{"formula": "monoclinic ZrVMo₂N₄", "sg": "P2/m", "case": "P2/m configuration, 22% heteroatomic pairs", "xc": "N12", "remark": "doubtful: it includes the strain energy of another functional's geometry", "E_rel (reference: P2/m ordering, 44% unlike pairs) [meV per atom]": 4.285}